compound	case	functional	remark	result
an O vacancy holding two H in amorphous InGaZnO4 of low density (5.53 g/cm³)	mean over sites	r2SCAN	a learned potential made the glass; not checked against measurements; the RPA puts such levels lower in energy	transition level below conduction band (+2/0) -0.49 eV; transition level below conduction band (+2/0, after any downhill hop at each charge) -0.49 eV
Cl-doped amorphous In-Zn-O (one Cl_O, In:Zn = 2:1)	at the oxygen position bound to indium at 2.11, 2.14 and 2.16 Å and to zinc at 2.39 Å before defect formation	r2SCAN	a learned potential made the glass; not checked against measurements; one site in one model; in a larger cell the conduction band may take its electrons; includes a lasting rearrangement of the glass	transition level below conduction band (+1/-1) -0.86 eV
N-doped amorphous In-Ga-O (one N_O, In:Ga = 1:1)	mean of the values at the individual sites	r2SCAN	a learned potential made the glass; not checked against measurements, and a related check on crystals missed; the RPA puts such levels lower in energy	transition level below conduction band (+1/-1) 0.58 eV
N on O's site in amorphous In-Ga-Zn oxide (In:Ga:Zn = 1:3:2)	at an O site originally bonded to Ga at 1.82 Å, Ga at 1.88 Å, Zn at 1.94 Å	HISS	a learned potential made the glass; not checked against measurements, and a related check on crystals missed; a single hole may be bound too weakly; one site in one model	transition level below conduction band (+1/0) 2.00 eV; transition level below conduction band (0/-1) 1.22 eV; transition level above valence band (+1/0) 1.68 eV; transition level above valence band (0/-1) 2.47 eV
N-doped amorphous In-Zn-O (one N_O, In:Zn = 1:1)	at an O position whose bonds measured 1.87 and 1.95 Å to Zn and 2.03 Å to In before the defect was introduced	HSE06	a learned potential made the glass; not checked against measurements, and a related check on crystals missed; a single hole may be bound too weakly; one site in one model	transition level below conduction band (+1/0) 0.55 eV; transition level below conduction band (0/-1) 0.26 eV; transition level above valence band (+1/0) 1.52 eV; transition level above valence band (0/-1) 1.81 eV
O_i defect in amorphous In-Ga-Zn oxide, cation ratio In:Ga:Zn = 3:2:1	at a site where it rests at charge 0 as a peroxide ion, with O bonded to In at 2.13 Å, and O bonded to In at 2.26 Å, In at 2.36 Å, In at 2.37 Å	HSE06 (relaxed in HSE06)	a learned potential made the glass; not checked against measurements, and a related check on crystals missed; one site in one model	transition level below conduction band (0/-1) -0.09 eV; transition level below conduction band (-1/-2) 1.38 eV; transition level above valence band (0/-2) 1.85 eV; transition level above valence band (0/-1) 2.59 eV; transition level above valence band (-1/-2) 1.12 eV
substitutional chlorine impurity (Cl_O) in amorphous In-Ga-Zn-O of composition In:Ga:Zn = 1:4:1	O site originally coordinated by Ga (1.91 Å), Zn (1.92 Å) and In (2.44 Å)	HSE06 (relaxed in HSE06)	a learned potential made the glass; not checked against measurements; one site in one model; includes a lasting rearrangement of the glass	transition level below conduction band (+1/-1) -1.04 eV
substitutional nitrogen impurity (N_O) in amorphous In-Ga-Zn-O of composition In:Ga:Zn = 5:1:6	original local environment of the O site: 2 In at 2.03 and 2.09 Å, 2 Zn at 2.05 and 2.44 Å	HSE06 (relaxed in HSE06)	a learned potential made the glass; not checked against measurements, and a related check on crystals missed; the RPA puts such levels lower in energy; one site in one model	transition level below conduction band (+1/-1) 0.33 eV